First-principles data

Formula, Case, Functional, Remark, Result
OH-terminated α-Al₂O₃(0001) with a bridging OH density of 15.3 nm⁻², "ordered monolayer of the silanetriol C12H12O3Si (O-H* + R-Si(OH)3 → O-Si(OH)2R* + H2O, R = biphenyl-4-yl)", optB88-vdW on rev-vdW-DF2 geometries, "not checked against measurements; the silanes aren't cross-linked; a small difference, which magnifies errors", "reaction energy per added molecule (on going from 3.41 to 5.11 per nm², negative if favourable) 2.0 eV"
bare Ru(0001), "inhibitor layer of butyltrihydroxysilane (bound by Si(nBu)(OH)3 → SiC4H11O3* + ½ H2), 1.57 nm² cell", rev-vdW-DF2//r2SCAN+rVV10, r2SCAN+rVV10 missed its lab check on layers' densities and losses, reaction energy per added molecule (from 0 to 0.6 per nm²) -1.52 eV; reaction energy per added molecule (from 0.6 to 1.3 per nm²) -1.70 eV; reaction energy per added molecule (from 1.3 to 1.9 per nm²) -2.39 eV; reaction energy per added molecule (from 1.9 to 2.5 per nm²) -1.97 eV; reaction energy per added molecule (from 2.5 to 3.2 per nm²) -2.01 eV; reaction energy per added molecule (from 3.2 to 3.8 per nm²) -2.50 eV
clean Mo(110) single-crystal surface, "ordered monolayer of the amine C18H39N (R-NH2 → RNH2*, R = octadecyl)", optB88-vdW on rev-vdW-DF2 geometries, "not checked against measurements; a small difference, which magnifies errors", "reaction energy per added molecule (on going from 3.58 to 4.09 per nm², negative if favourable) -2.4 eV; reaction energy per added molecule (on going from 4.09 to 4.77 per nm², negative if favourable) -2.9 eV"
amorphous WO₃ with 4.1 OH/nm² (model of the native oxide on W), "inhibitor layer of acetic acid (bound by AcOH + OH* → C2H3O2* + H2O), simulation cell cross-section 1.46 nm²", HSE06-D3(BJ)//r2SCAN+rVV10, r2SCAN+rVV10 missed its lab check on layers' densities and losses; one patch of a glass that a learned potential made, reaction energy per added molecule (from 0 to 0.7 per nm²) -0.12 eV; reaction energy per added molecule (from 0.7 to 1.4 per nm²) 0.01 eV; reaction energy per added molecule (from 1.4 to 2 per nm²) 0.06 eV; reaction energy per added molecule (from 2 to 2.7 per nm²) 0.04 eV